CdInSSb (R3m) by DFT-r2SCAN → lowest optical phonon at the zone centre (negative if imaginary) 37.02 cm⁻¹
Al2BaHg2Mg (P-3m1) by SCAN → volume 24.2 Å³ per atom
ordered PbZnSe1.5Te0.5 (Cm) by PET-OMAD-S (machine-learned potential) → formation energy -0.44 eV per atom
MgCdSSe (P3m1), at 8 GPa by DFT-HSE06 → calculated band gap 2.71 eV